First-principles data

formula & symmetry & system & method & remark & result \\
\hline
Ag4CaMg2Sr & Pmm2, orthorhombic & -1.2% (010) biaxial strain & AM05 & - & calculated band gap 0.00 eV \\
wolframite-type InO4Ta & - & - & HSE06@PBE & - & calculated band gap 5.44 eV \\
ClCoFeP & Pmm2, orthorhombic & - & LDA & - & cell volume per atom 14.8 Å^3/atom \\
CdPbSTe & I-4m2, tetragonal & - & SevenNet-l3i5 (machine-learned potential) & - & frequency of the lowest Γ-point optical mode (negative values denote imaginary frequencies) -91.86 1/cm \\
Cu2CoAlO4 & P-3m1 & - & CHGNet 0.3.0 (machine-learned potential) & - & Voigt–Reuss–Hill shear modulus 38.70 GPa; VRH Young's modulus 106.5 GPa; elastic tensor component C11 184.9 GPa; elastic tensor component C12 83.23 GPa; elastic tensor component C13 111.0 GPa; elastic tensor component C33 397.6 GPa \\
AlLiScSn & Pmmm, orthorhombic & - & PBEsol & without LO-TO splitting & top zone-centre optical mode 369 1/cm \\
Cd3Hg2Te5 & Imm2, orthorhombic & - & PET-OMAD-S (machine-learned potential) & - & bulk modulus B0 39 GPa \\
AgAl3Cu2 & P-3m1, trigonal & - & MACE-MPA-0 (machine-learned potential) & - & cell volume per atom 14.6 Å^3/atom \\